Relaxed structures from a DFT study of Mo on Si's site at the Si core of the Frank partial of vacancy type in SiC (P63mc)

They can include metastable forms and reference structures, such as a clean host or a free molecule. Learned potentials proposed many of the starting structures, and made any amorphous part.

The defect in the dipole's cell (C360MoSi359, net moment 2 μB), relaxed in r2SCAN:
720
Lattice="15.9459 -19.0004 0.0069 16.0182 19.0004 0.1043 0 0 12.3107" pbc="T T T"
C 14.192 -6.487 0.046
C 19.487 -6.546 0.074
Si 15.974 -5.904 0.059
Si 21.242 -5.865 0.075
C 16.025 -4.036 0.097
C 21.257 -3.998 0.096
C 10.708 -3.705 0.068
Si 17.795 -3.43 0.111
Si 12.548 -3.334 0.104
C 8.989 2.863 0.12
Si 21.249 3.992 0.148
C 10.69 5.603 0.117
Si 7.121 5.743 0.066
C 16.011 5.931 0.125
C 21.276 5.853 0.107
Si 12.459 6.374 0.12
Si 17.771 6.572 0.116
C 7.135 7.65 0.063
C 12.471 8.252 0.097
C 17.769 8.464 0.091
Si 10.663 8.68 0.087
Si 15.992 9.078 0.091
C 10.668 10.562 0.065
C 17.874 -1.558 0.151
C 12.692 -1.509 0.188
Si 10.981 -0.87 0.237
Si 16.133 -0.931 0.162
Si 21.362 -0.911 0.151
C 16.127 0.934 0.195
Si 14.39 1.552 0.21
Si 19.541 1.553 0.224
C 14.295 3.411 0.164
C 19.494 3.424 0.158
Si 10.734 3.745 0.155
Si 16.033 4.058 0.155
C 11.043 0.918 0.296
C 21.278 0.919 0.305
Si 9.223 1.023 0.399
Si 6.354 0.23 1.223
C 4.491 -0.358 1.343
C 25.258 0.461 1.345
C 7.997 -3.315 1.406
C 2.626 -2.902 1.442
Si 4.455 -2.306 1.416
Si 0.787 0.321 1.423
C 16.781 -16.756 1.467
C 18.62 -14.205 1.518
C 13.231 -14.04 1.498
Si 15.029 -13.495 1.511
Si 20.416 -13.532 1.547
C 15.04 -11.575 1.54
C 9.73 -11.096 1.517
Si 13.285 -10.821 1.534
C 7.941 -8.384 1.5
Si 11.506 -8.144 1.538
C 6.163 -5.672 1.475
Si 7.968 -5.221 1.461
Si 24.23 -1.104 1.539
C 30.891 -0.308 1.535
Si 27.184 0.53 1.477
C 6.349 2.282 1.479
Si 2.664 2.873 1.467
C 20.423 -11.612 1.573
Si 18.631 -11.028 1.561
C 18.733 -9.147 1.584
C 13.26 -8.927 1.553
C 23.934 -8.749 1.601
Mo 16.824 -8.459 1.563
Si 22.13 -8.307 1.596
C 16.846 -6.423 1.611
C 22.123 -6.438 1.611
C 11.517 -6.262 1.556
Si 18.627 -5.909 1.617
Si 13.338 -5.831 1.592
Si 23.87 -5.712 1.601
C 13.398 -3.981 1.639
C 18.659 -4.041 1.645
C 23.846 -3.891 1.598
Si 20.405 -3.394 1.643
Si 9.816 -3.009 1.61
Si 25.5 -2.977 1.592
C 29.11 -2.935 1.565
C 27.364 2.52 1.561
Si 29.185 3.023 1.573
Si 8.038 3.305 1.633
Si 23.877 3.802 1.577
C 8.031 5.215 1.618
C 23.932 5.649 1.588
Si 25.753 6.005 1.6
Si 9.779 6.095 1.647
Si 20.415 6.51 1.643
C 9.802 7.979 1.629
Si 7.987 8.371 1.606
C 15.125 8.423 1.635
C 20.417 8.393 1.621
Si 23.993 8.726 1.607
Si 13.331 8.941 1.632
Si 18.655 9.078 1.625
C 13.322 10.84 1.608
C 18.641 10.977 1.606
Si 11.514 11.297 1.602
Si 22.199 11.418 1.601
Si 16.858 11.633 1.604
C 11.498 13.213 1.589
C 16.841 13.555 1.582
Si 13.218 14.087 1.58
Si 18.637 14.174 1.575
Si 14.971 16.753 1.553
Si 15.181 -3.41 1.651
C 15.278 -1.547 1.7
C 20.496 -1.536 1.685
Si 13.55 -0.912 1.726
Si 18.734 -0.934 1.695
Si 16.96 1.564 1.734
C 11.68 3.321 1.706
C 16.897 3.441 1.697
C 22.093 3.361 1.691
Si 13.411 3.99 1.698
Si 18.642 4.057 1.692
C 13.373 5.841 1.664
C 18.642 5.933 1.659
Si 15.126 6.537 1.659
C 9.95 -1.179 1.805
C 13.569 0.929 1.759
C 18.698 0.931 1.753
Si 11.829 1.507 1.809
Si 22.168 1.516 1.883
C 8.764 -0.068 2.047
C 7.281 -0.559 2.611
Si 24.478 1.276 2.831
Si 7.179 -2.509 2.9
Si 3.565 0.303 2.916
C 14.039 -16.695 3.002
Si 15.872 -16.102 3.012
C 15.912 -14.177 3.047
Si 12.381 -13.298 3.042
Si 8.842 -7.846 3.039
C 8.83 -5.946 3.018
Si 5.311 -4.946 3.006
C 5.344 -3.002 2.966
C 1.717 -0.327 2.952
C 28.057 -0.271 3.038
C 3.586 2.234 2.998
Si 5.405 2.903 3.027
Si 17.713 -13.563 3.062
C 17.718 -11.643 3.094
C 12.382 -11.383 3.069
Si 15.932 -10.998 3.102
Si 21.274 -10.89 3.123
Si 10.635 -10.566 3.059
C 21.28 -9 3.141
C 10.594 -8.675 3.071
Si 14.148 -8.363 3.12
Si 19.506 -8.435 3.14
Si 24.804 -8.042 3.142
C 14.192 -6.485 3.133
C 24.803 -6.171 3.139
Si 10.658 -5.569 3.095
Si 26.524 -5.269 3.135
C 10.708 -3.705 3.146
Si 22.994 -3.316 3.137
C 26.494 -3.339 3.128
Si 28.158 -2.335 3.099
C 23.158 -1.42 3.111
Si 29.958 0.353 3.071
C 24.697 3.094 3.094
Si 26.542 3.325 3.11
C 5.386 4.863 3.082
C 26.6 5.248 3.134
Si 7.121 5.742 3.145
Si 23.074 6.332 3.138
C 7.135 7.65 3.144
C 23.076 8.206 3.145
C 10.668 10.562 3.143
C 21.302 10.849 3.143
C 15.975 10.981 3.147
Si 14.176 11.552 3.142
Si 19.537 11.588 3.141
C 14.148 13.493 3.122
C 19.527 13.508 3.118
Si 15.928 14.187 3.117
C 15.902 16.116 3.095
Si 17.726 16.749 3.083
C 15.867 -9.119 3.22
C 19.488 -6.545 3.151
Si 15.973 -5.9 3.163
Si 21.242 -5.864 3.154
C 16.024 -4.034 3.196
C 21.257 -3.997 3.174
Si 17.795 -3.429 3.191
Si 12.548 -3.334 3.183
C 17.875 -1.558 3.231
Si 16.133 -0.931 3.242
Si 21.362 -0.911 3.231
C 8.989 2.863 3.198
C 14.295 3.411 3.242
C 19.494 3.424 3.236
Si 10.734 3.745 3.233
Si 21.249 3.992 3.226
Si 16.033 4.058 3.232
C 10.69 5.603 3.195
C 16.011 5.931 3.202
C 21.276 5.853 3.184
Si 12.459 6.374 3.198
Si 17.771 6.572 3.194
C 12.471 8.252 3.175
C 17.769 8.464 3.169
Si 10.663 8.68 3.165
Si 21.321 8.958 3.155
Si 15.992 9.078 3.169
C 12.692 -1.509 3.266
Si 10.981 -0.87 3.315
C 16.127 0.934 3.273
Si 14.39 1.552 3.287
Si 19.541 1.553 3.302
C 11.043 0.919 3.374
C 21.278 0.918 3.384
Si 9.223 1.023 3.477
Si 6.354 0.23 4.301
C 4.491 -0.358 4.421
C 25.257 0.461 4.423
C 16.781 -16.756 4.545
Si 7.967 -5.221 4.539
C 7.997 -3.315 4.484
C 2.626 -2.902 4.52
Si 4.455 -2.306 4.494
Si 0.787 0.321 4.5
Si 2.664 2.874 4.545
C 18.618 -14.204 4.597
C 13.228 -14.044 4.576
Si 15.026 -13.501 4.595
Si 20.407 -13.521 4.625
C 15.031 -11.591 4.632
C 9.729 -11.097 4.594
Si 18.608 -10.997 4.639
Si 13.279 -10.825 4.616
C 13.238 -8.931 4.646
C 7.94 -8.384 4.578
Si 11.498 -8.144 4.622
C 11.515 -6.263 4.636
C 6.163 -5.672 4.553
C 29.11 -2.935 4.643
Si 24.23 -1.104 4.617
C 30.891 -0.308 4.613
Si 27.184 0.53 4.555
C 6.349 2.282 4.558
C 27.363 2.519 4.639
Si 14.971 16.753 4.63
C 20.403 -11.59 4.651
C 18.6 -9.094 4.661
C 23.936 -8.748 4.683
Si 16.826 -8.455 4.685
Si 22.133 -8.306 4.68
C 16.842 -6.564 4.687
C 22.123 -6.438 4.69
Si 18.611 -5.936 4.693
Si 13.334 -5.828 4.673
Si 23.87 -5.711 4.679
C 18.647 -4.062 4.721
C 13.395 -3.979 4.72
C 23.847 -3.891 4.676
Si 15.178 -3.404 4.736
Si 20.398 -3.403 4.721
Si 9.815 -3.009 4.688
Si 25.5 -2.977 4.67
Si 29.184 3.022 4.651
Si 8.039 3.306 4.711
Si 23.877 3.802 4.655
C 8.031 5.216 4.697
C 23.932 5.648 4.665
C 13.373 5.841 4.742
C 18.642 5.933 4.736
Si 25.753 6.005 4.678
Si 9.779 6.095 4.725
Si 15.126 6.537 4.737
Si 20.415 6.51 4.721
C 9.801 7.979 4.707
Si 7.987 8.372 4.685
C 15.125 8.423 4.713
C 20.417 8.393 4.699
Si 23.992 8.726 4.685
Si 13.331 8.941 4.709
Si 18.655 9.079 4.703
C 13.322 10.84 4.686
C 18.641 10.977 4.683
Si 11.514 11.297 4.68
Si 22.199 11.418 4.679
Si 16.858 11.633 4.681
C 11.498 13.213 4.667
C 16.841 13.555 4.66
Si 13.218 14.087 4.658
Si 18.637 14.174 4.652
C 15.276 -1.544 4.781
C 20.492 -1.542 4.762
Si 13.549 -0.911 4.805
Si 18.733 -0.934 4.774
C 13.568 0.93 4.836
C 18.698 0.93 4.831
Si 16.96 1.565 4.812
C 11.68 3.322 4.784
C 16.897 3.441 4.775
C 22.093 3.361 4.769
Si 13.411 3.99 4.776
Si 18.642 4.057 4.77
C 9.949 -1.179 4.883
Si 11.828 1.507 4.887
Si 22.168 1.516 4.961
C 8.764 -0.068 5.125
C 7.281 -0.559 5.689
Si 24.478 1.275 5.909
C 5.344 -3.002 6.044
Si 7.178 -2.509 5.977
C 1.717 -0.327 6.029
Si 3.565 0.304 5.993
C 14.039 -16.695 6.08
Si 15.873 -16.104 6.09
C 15.913 -14.18 6.125
Si 17.712 -13.559 6.139
Si 12.378 -13.3 6.121
C 12.377 -11.387 6.148
Si 10.631 -10.567 6.138
Si 8.838 -7.846 6.119
C 8.828 -5.947 6.096
Si 5.31 -4.946 6.084
C 28.058 -0.271 6.116
Si 29.959 0.353 6.149
C 3.586 2.235 6.076
Si 5.404 2.906 6.104
C 17.716 -11.638 6.17
Si 15.939 -10.974 6.167
Si 21.266 -10.886 6.199
C 15.929 -9.077 6.203
C 21.257 -8.997 6.209
C 10.586 -8.675 6.151
Si 14.17 -8.366 6.182
Si 19.477 -8.434 6.207
Si 24.805 -8.042 6.22
C 14.194 -6.487 6.207
C 19.483 -6.546 6.229
C 24.804 -6.17 6.217
Si 15.98 -5.926 6.228
Si 21.238 -5.865 6.231
Si 10.657 -5.569 6.174
Si 26.524 -5.269 6.213
C 10.706 -3.705 6.224
Si 22.992 -3.317 6.214
C 26.495 -3.34 6.206
Si 28.158 -2.335 6.177
C 23.156 -1.421 6.188
C 24.697 3.093 6.172
Si 26.542 3.324 6.188
C 5.383 4.87 6.157
C 26.598 5.246 6.212
Si 7.119 5.745 6.222
Si 23.074 6.331 6.216
C 7.129 7.653 6.22
C 23.075 8.206 6.222
C 17.769 8.464 6.246
Si 10.663 8.68 6.243
Si 21.32 8.959 6.233
Si 15.993 9.079 6.247
C 10.669 10.562 6.222
C 21.301 10.849 6.22
C 15.975 10.982 6.224
Si 14.176 11.552 6.22
Si 19.536 11.588 6.218
C 14.148 13.493 6.2
C 19.527 13.508 6.196
Si 15.929 14.187 6.195
C 15.902 16.116 6.172
Si 17.726 16.749 6.16
C 16.029 -4.055 6.263
C 21.254 -3.999 6.251
Si 17.794 -3.436 6.267
Si 12.546 -3.333 6.261
C 17.874 -1.562 6.307
C 12.69 -1.508 6.345
Si 16.134 -0.93 6.32
Si 21.36 -0.913 6.307
C 8.989 2.864 6.276
C 14.295 3.411 6.32
C 19.494 3.423 6.313
Si 10.734 3.745 6.311
Si 21.249 3.992 6.303
Si 16.033 4.058 6.31
C 10.69 5.604 6.273
C 16.011 5.931 6.28
C 21.276 5.853 6.262
Si 12.459 6.374 6.276
Si 17.771 6.572 6.272
C 12.471 8.253 6.253
Si 10.98 -0.869 6.393
C 16.128 0.934 6.352
Si 14.391 1.552 6.365
Si 19.541 1.553 6.38
C 11.043 0.919 6.451
C 21.278 0.916 6.461
Si 9.223 1.024 6.555
Si 6.354 0.231 7.378
C 4.491 -0.358 7.499
C 25.257 0.46 7.5
C 16.782 -16.758 7.622
C 6.162 -5.672 7.631
Si 7.966 -5.221 7.617
C 7.996 -3.315 7.561
C 2.626 -2.902 7.598
Si 4.455 -2.306 7.572
Si 0.788 0.32 7.578
Si 27.184 0.53 7.632
C 6.349 2.284 7.634
Si 2.663 2.875 7.623
C 18.617 -14.202 7.674
C 13.23 -14.041 7.653
Si 15.029 -13.494 7.666
Si 20.406 -13.52 7.702
C 15.037 -11.576 7.695
C 20.402 -11.589 7.729
C 9.725 -11.098 7.672
Si 18.607 -10.997 7.716
Si 13.28 -10.825 7.689
C 18.599 -9.096 7.736
C 13.255 -8.932 7.708
Si 16.828 -8.457 7.731
C 7.936 -8.384 7.655
Si 11.504 -8.145 7.693
C 11.516 -6.263 7.712
Si 13.336 -5.83 7.747
Si 25.499 -2.978 7.748
C 29.11 -2.935 7.721
Si 24.229 -1.105 7.694
C 30.891 -0.308 7.69
C 27.363 2.519 7.716
Si 29.185 3.023 7.728
Si 23.876 3.801 7.732
C 23.931 5.647 7.743
C 11.499 13.213 7.744
C 16.841 13.556 7.737
Si 13.218 14.087 7.736
Si 18.637 14.174 7.73
Si 14.971 16.753 7.708
C 23.929 -8.748 7.756
Si 22.122 -8.306 7.752
C 16.844 -6.566 7.761
C 22.12 -6.438 7.767
Si 18.611 -5.936 7.771
Si 23.868 -5.711 7.756
C 18.647 -4.063 7.8
C 13.396 -3.981 7.795
C 23.845 -3.891 7.753
Si 15.181 -3.414 7.807
Si 20.397 -3.404 7.799
Si 9.814 -3.009 7.765
C 20.492 -1.543 7.84
Si 8.038 3.307 7.788
C 22.092 3.36 7.846
Si 18.643 4.058 7.848
C 8.03 5.217 7.774
C 13.373 5.841 7.819
C 18.642 5.933 7.814
Si 25.751 6.004 7.755
Si 9.778 6.096 7.803
Si 15.127 6.537 7.815
Si 20.415 6.511 7.799
C 9.799 7.98 7.784
Si 7.984 8.373 7.761
C 15.125 8.423 7.79
C 20.417 8.393 7.777
Si 23.99 8.726 7.763
Si 13.332 8.941 7.787
Si 18.655 9.079 7.781
C 13.323 10.841 7.763
C 18.641 10.977 7.761
Si 11.515 11.298 7.757
Si 22.197 11.418 7.757
Si 16.858 11.634 7.759
C 15.278 -1.55 7.855
Si 13.55 -0.913 7.881
Si 18.733 -0.936 7.851
C 13.569 0.928 7.914
C 18.698 0.929 7.909
Si 16.961 1.565 7.889
C 11.681 3.321 7.862
C 16.897 3.441 7.853
Si 13.411 3.99 7.853
C 9.948 -1.178 7.96
Si 11.829 1.507 7.965
Si 22.168 1.515 8.038
C 8.763 -0.068 8.203
C 7.28 -0.558 8.767
Si 24.478 1.275 8.986
C 5.344 -3.002 9.122
Si 7.178 -2.508 9.055
C 1.717 -0.327 9.107
Si 3.565 0.304 9.071
C 14.039 -16.695 9.158
Si 15.873 -16.104 9.165
C 15.913 -14.181 9.197
Si 17.712 -13.559 9.216
Si 12.378 -13.301 9.196
C 17.715 -11.639 9.247
C 12.376 -11.387 9.221
Si 15.938 -10.975 9.236
Si 10.631 -10.568 9.213
C 15.928 -9.078 9.242
C 10.585 -8.675 9.221
Si 8.838 -7.846 9.193
C 8.829 -5.947 9.173
Si 10.657 -5.569 9.249
Si 5.31 -4.946 9.162
C 28.057 -0.272 9.194
Si 29.958 0.353 9.226
C 3.586 2.235 9.153
Si 5.404 2.906 9.181
C 24.696 3.093 9.249
C 5.383 4.87 9.234
C 15.902 16.116 9.25
Si 17.726 16.749 9.238
Si 21.266 -10.886 9.277
C 21.256 -8.997 9.284
Si 14.169 -8.366 9.25
Si 19.477 -8.434 9.28
Si 24.805 -8.042 9.294
C 14.193 -6.488 9.283
C 19.483 -6.546 9.306
C 24.803 -6.17 9.293
Si 15.979 -5.927 9.301
Si 21.238 -5.866 9.308
Si 26.524 -5.269 9.289
C 16.029 -4.056 9.339
C 21.254 -3.999 9.329
C 10.706 -3.705 9.3
Si 17.794 -3.436 9.345
Si 12.546 -3.334 9.337
Si 22.992 -3.317 9.292
C 26.495 -3.34 9.283
Si 28.158 -2.335 9.255
C 23.156 -1.421 9.266
Si 26.541 3.324 9.266
C 26.598 5.246 9.289
C 10.69 5.604 9.35
Si 7.119 5.745 9.299
C 21.276 5.853 9.34
Si 23.074 6.332 9.294
Si 17.771 6.572 9.349
C 7.129 7.653 9.298
C 23.075 8.206 9.301
C 12.471 8.253 9.33
C 17.769 8.465 9.324
Si 10.663 8.68 9.32
Si 21.32 8.959 9.311
Si 15.993 9.079 9.324
C 10.669 10.562 9.297
C 21.301 10.849 9.299
C 15.975 10.982 9.302
Si 14.176 11.552 9.298
Si 19.536 11.588 9.296
C 14.148 13.493 9.278
C 19.527 13.508 9.274
Si 15.929 14.187 9.273
C 17.874 -1.563 9.385
C 12.69 -1.509 9.421
Si 16.134 -0.93 9.395
Si 21.36 -0.913 9.385
C 16.128 0.934 9.428
Si 14.391 1.552 9.443
C 8.989 2.864 9.353
C 14.295 3.411 9.397
C 19.494 3.423 9.391
Si 10.735 3.745 9.388
Si 21.249 3.992 9.381
Si 16.033 4.058 9.388
C 16.011 5.931 9.358
Si 12.459 6.374 9.353
Si 10.979 -0.869 9.47
C 11.043 0.919 9.529
C 21.278 0.916 9.539
Si 19.541 1.553 9.457
Si 9.223 1.024 9.632
Si 6.354 0.23 10.455
C 7.997 -3.315 10.639
Si 4.455 -2.306 10.649
C 4.491 -0.358 10.576
C 25.257 0.46 10.578
C 16.781 -16.757 10.7
C 13.227 -14.045 10.73
Si 15.025 -13.503 10.736
C 9.729 -11.097 10.75
C 7.94 -8.383 10.733
C 6.163 -5.672 10.708
Si 7.967 -5.221 10.694
C 2.626 -2.902 10.676
Si 0.787 0.321 10.656
Si 27.183 0.529 10.71
C 6.349 2.282 10.71
Si 2.663 2.874 10.7
C 18.618 -14.204 10.75
Si 20.407 -13.521 10.78
C 15.029 -11.595 10.756
C 20.403 -11.59 10.807
Si 18.608 -10.997 10.794
Si 13.278 -10.826 10.762
C 18.598 -9.096 10.813
C 13.235 -8.932 10.769
C 23.936 -8.748 10.83
Si 16.822 -8.459 10.775
Si 22.133 -8.306 10.823
Si 11.497 -8.145 10.763
C 16.842 -6.567 10.836
C 22.123 -6.438 10.843
C 11.515 -6.263 10.787
Si 18.611 -5.937 10.849
Si 13.335 -5.829 10.822
Si 23.869 -5.711 10.833
C 23.846 -3.891 10.831
Si 9.815 -3.009 10.843
Si 25.5 -2.977 10.825
C 29.11 -2.935 10.798
Si 24.229 -1.105 10.771
C 30.891 -0.308 10.768
C 27.362 2.518 10.794
Si 29.184 3.021 10.806
Si 23.877 3.802 10.81
C 23.932 5.648 10.821
Si 25.753 6.005 10.833
Si 7.987 8.373 10.837
Si 23.992 8.727 10.841
C 13.322 10.841 10.841
C 18.641 10.977 10.839
Si 11.514 11.297 10.834
Si 22.199 11.418 10.835
Si 16.858 11.634 10.837
C 11.498 13.213 10.822
C 16.841 13.556 10.815
Si 13.218 14.087 10.813
Si 18.637 14.174 10.808
Si 14.971 16.753 10.786
C 18.647 -4.063 10.878
C 13.396 -3.979 10.87
Si 15.178 -3.405 10.878
Si 20.398 -3.404 10.877
C 15.276 -1.544 10.929
C 20.492 -1.543 10.918
Si 18.733 -0.934 10.928
Si 8.039 3.306 10.865
C 11.68 3.321 10.939
C 16.897 3.441 10.93
C 22.093 3.361 10.924
Si 13.411 3.99 10.931
Si 18.642 4.057 10.925
C 8.031 5.216 10.85
C 13.373 5.841 10.897
C 18.642 5.933 10.892
Si 9.779 6.096 10.88
Si 15.127 6.537 10.892
Si 20.415 6.51 10.877
C 9.802 7.979 10.861
C 15.125 8.423 10.868
C 20.417 8.393 10.854
Si 13.331 8.941 10.864
Si 18.655 9.079 10.858
C 9.949 -1.179 11.038
Si 13.549 -0.911 10.958
C 13.568 0.93 10.991
C 18.698 0.93 10.986
Si 11.828 1.507 11.042
Si 16.96 1.565 10.967
Si 22.168 1.517 11.115
C 8.764 -0.068 11.28
C 7.281 -0.558 11.844
Si 7.179 -2.508 12.133
Si 3.565 0.303 12.148
Si 24.478 1.276 12.064
C 14.039 -16.695 12.235
Si 15.872 -16.102 12.244
C 15.856 -9.128 12.217
Si 5.311 -4.946 12.239
C 5.344 -3.002 12.199
C 1.717 -0.327 12.185
C 3.586 2.234 12.23
C 15.911 -14.177 12.276
Si 17.713 -13.563 12.292
Si 12.381 -13.299 12.275
C 17.717 -11.643 12.324
C 12.382 -11.384 12.301
Si 15.928 -11.002 12.297
Si 10.635 -10.566 12.292
C 10.593 -8.674 12.302
Si 14.144 -8.366 12.309
Si 19.506 -8.436 12.347
Si 8.842 -7.846 12.272
C 8.83 -5.946 12.251
Si 10.658 -5.569 12.327
Si 28.158 -2.335 12.332
C 23.157 -1.42 12.343
C 28.058 -0.271 12.271
Si 29.958 0.353 12.304
Si 5.405 2.903 12.257
C 24.697 3.094 12.327
Si 26.542 3.325 12.343
C 5.387 4.863 12.309
C 15.902 16.116 12.328
Si 17.726 16.749 12.316
Si 21.274 -10.891 12.353
C 21.28 -9 12.352
Si 24.804 -8.042 12.373
C 24.803 -6.171 12.371
Si 26.524 -5.269 12.367
Si 22.994 -3.316 12.369
C 26.495 -3.339 12.361
C 26.6 5.248 12.367
Si 23.074 6.332 12.372
C 23.076 8.206 12.378
Si 21.321 8.958 12.389
C 21.302 10.849 12.376
C 15.975 10.981 12.38
Si 14.176 11.552 12.375
Si 19.537 11.588 12.374
C 14.148 13.493 12.355
C 19.527 13.508 12.352
Si 15.928 14.187 12.35
